| Crystal | Case | Functional | Remark | Reverse-rate isotope ratio, H over D, at T = 125 °C | Reverse-rate isotope ratio, H over D, at T = 400 °C |
|---|---|---|---|---|---|
| regular O atom near the interface of Si₄O₅N₂ on Si(001) | 0.2 Å into the Si from interface 1, total charge +1, reaction: H in a bond of the channel → H on the interface's O | r2SCAN + harmonic transition-state theory | one path at one site in one model; an end point may not be fully relaxed; more than one step, with one saddle converged; only H's modes are counted; no tunnelling; not checked against measurements | 3.7 | 2.2 |
| SiO2 on Si(001) (model 2) | Si dangling bond (backed by three Si, a centre of the Pb family) near the interface, 1.2 Å into the Si from interface 2, total charge 0, reaction: Si-H + NH3 → Si-NH2 + H2 | r2SCAN + harmonic transition-state theory | one path at one site in one model; the bonds that change differ from those named; the products have a lower arrangement; only H's modes are counted; no tunnelling; not checked against measurements | 2.4 | 2.1 |
| near-interfacial In DB backed by one O and two P in the Al₂O₃/InP(001) heterostructure (In-terminated substrate) | 0.4 Å into the InP from interface 2, the lower cation-terminated (001) face of InP against Al2O3, total charge 0, reaction: In-H + H′2 → In-H′ + HH′ | r2SCAN + harmonic transition-state theory | one path at one site in one model; the products have a lower arrangement; only H's modes are counted; no tunnelling; not checked against measurements | 2.4 | 2.1 |